Simulation summary

At the DFT-r2SCAN level, the (20-21) surface of LaNi3Cu2 (P6/mmm) (no spin) shows a workfunction of 3.78 eV.
According to DFT-r2SCAN, the (100) surface of Zr8C3O2 (C2/m) has a workfunction of 4.11 eV.
According to DFT-r2SCAN, the (21-30) face of Ga3Ti2Zr3 (P63/mcm, #193) has a workfunction of 4.05 eV.
According to DFT-r2SCAN, the (110) surface of Tb2PdAg (P4/mmm) has a workfunction of 3.23 eV.